DFT results

compound	case	method	remark	result
Si(OSiH3)3-OH + H2O Si-O bond-cleavage step in water with NH4⁺ help, on a cluster model of SiO2	3 further explicit waters, etchant at 1 mol/L, associative path	ωB97M-V/C-PCM//B3LYP-D4	this method missed its lab check	Gibbs free energy of activation ΔG‡ at 25 °C for the greatest climb from the reactants or any previously reached minimum 103.2 kJ mol⁻¹; log10 of the Eyring rate constant per bond (s⁻¹) at 25 °C and 1 M etchant -5.3
hydrolytic Si–N scission mediated by aqueous H3PO4 in a SiF3-NHSi(OH)3 cluster representing silicon nitride	3 further explicit waters, etchant at 1 mol/L, an alternative to the lowest path found, associative path	PBE0-D3(BJ)/SMD//B3LYP-D4	this method missed its lab check; ωB97M-V's Si-N barriers are far below those from measured etch rates	Gibbs free energy of activation ΔG‡ at 25 °C for the greatest climb from the reactants or any previously reached minimum 53.2 kJ mol⁻¹